Within ωB97M-V//r2SCAN+rVV10, the reaction In* + 3 HCl(g) + 2 PMe3(g) → In vacancy holding 3 H + InCl3(PMe3)2(g) at a top In atom (originally bonded to 5 O) on clean In₂O₃(111) surface of the bixbyite phase (1.78 nm² cell) (remark: not checked against measurements) is found to have an overall reaction energy per atom removed of -3.79 eV.
Within LAK + Landauer transport, the Σ5 (310)[001] symmetric tilt GB in CsCl-type NiAl with Ag on Ni sites (3.86 solute atoms per nm²) (remark: the same calculation in r2SCAN missed its lab check on pure metals' clean boundaries; may not be converged) is found to have a specific resistance added to the clean boundary's of 0.151 fΩ m², a specific resistance of 0.745 fΩ m², a mean electron reflection probability of 42.7 % and a Landauer conductance per area of 0.5721 ×10¹⁵ S/m².
Within harmonic transition-state theory on optB88-vdW//rev-vdW-DF2, the decomposition SiF₃CH₃* → SiF₂CH₃* + F* over Si-terminated PtSi(011), indexed with b < a < c (remark: the same calculation in rev-vdW-DF2 missed its lab check on barriers) is found to have a log10 of the forward rate constant in s⁻¹ (200 °C) of 1.0, a log10 of the forward rate constant in s⁻¹ (300 °C) of 2.9, a log10 of the forward rate constant in s⁻¹ (400 °C) of 4.2, a log10 of the backward rate constant in s⁻¹ (300 °C, per site at unit coverages) of -4.4 and a log10 of the reaction probability per collision from the gas (300 °C) of -9.4.
Al/Ta co-doped orthorhombic Pbcn HfO₂ with 12.5% Al and 12.5% Ta on the cation sites (stress-free, one quasi-random Hf24Al4Ta4O64 cell) was studied in r2SCAN+rVV10, where its mean Bader charge of Al equals 2.60 e, its mean Bader charge of Hf equals 2.73 e, its mean Bader charge of Ta equals 3.04 e and its mean Bader charge of O equals -1.38 e.
the reaction CH3CCHCCH* → CH2CCHCCH* + H* on Mo(321) was studied in harmonic transition-state theory on r2SCAN+rVV10//rev-vdW-DF2 (remark: the same calculation in rev-vdW-DF2 missed its lab check on barriers), where its log10 of the forward rate constant in s⁻¹ (200 °C) equals 9.0, its log10 of the forward rate constant in s⁻¹ (300 °C) equals 9.7, its log10 of the forward rate constant in s⁻¹ (400 °C) equals 10.1 and its log10 of the backward rate constant in s⁻¹ (300 °C, per site at unit coverages) equals 6.5.
Within r2SCAN, F-43m SiGe containing 7.3×10²⁰ cm⁻³ of Sb_Si defects (3.12% of Si sites) (ordered alloy, periodic array of neutral dopants, at the undoped r2SCAN lattice, no spin-orbit coupling) (remark: not checked against measurements) is found to have a shift of the valence band edge on doping (aligned at the host's cores) of -0.041 eV, a spectral weight kept by the valence band edge of 99 %, a share of the valence band edge on Sb of 2.8 %, a shift of the conduction band edge on doping (aligned at the host's cores) of -0.056 eV, a spectral weight kept by the conduction band edge of 98 % and a share of the conduction band edge on Sb of 4.6 %.
Within ωB97M-V//PBE0-D3(BJ), the gas-phase reaction Si(NiPr2)(OMe)3 → SiH(OMe)3 + iPrN=CMe2 (remark: not checked against measurements) is found to have an activation enthalpy at 298 K (one step) of 285.6 kJ/mol, a Gibbs energy of activation at 298 K and 1 bar (one step) of 292 kJ/mol, a Gibbs energy of activation at 500 K and 1 bar (one step) of 295 kJ/mol and a Gibbs energy of activation at 700 K and 1 bar (one step) of 296 kJ/mol.
A Ga atom (bonded to 4 O at 1.82 to 1.85 Å) in amorphous In-Ga oxide (In:Ga = 1:2) (defect-free, quenched sample 1) was studied in r2SCAN with semicore states (remark: such values missed their lab check; a learned potential made the glass), where its quadrupole coupling C_Q of ⁷¹Ga equals 21.8 MHz.